PBE+D3(BJ) predicts that Al2B4N5P in P-3m1 has a volume of 11.2 Å³ per atom.
MACE-MPA-0 (machine-learned potential) predicts that cubic FeNi2 in Fd-3m, No. 227 has a volume of 12.0 Å³ per atom.
GGA-PBE predicts that trigonal ordered Cd0.5Zn0.5S in P3m1, No. 156 (uniaxial [0001] strain of -2.4%) has a volume of 22.7 Å³ per atom.
PET-OMAD-S (machine-learned potential) gives orthorhombic Ag5InSnSb in Pmm2, No. 25 (biaxial ε∥ = -3%, (001) plane) a volume of 19.4 Å³ per atom.
PBEsol+SOC gives tetragonal AgH2N in I-4, No. 82 a volume of 11.0 Å³ per atom.
PET-OMat-S (machine-learned potential) predicts that tetragonal Rb3SbSe4 in I-42m, No. 121 has a volume of 48.7 Å³ per atom.
CHGNet 0.3.0 (machine-learned potential) predicts that K2NiF4-type distrontium stannate in I4/mmm, No. 139 (biaxial ε∥ = -1%, (001) plane) has a volume of 15.2 Å³ per atom.
GGA-PBEsol predicts that AlZrN2 in P-3m1 has a volume of 10.4 Å³ per atom.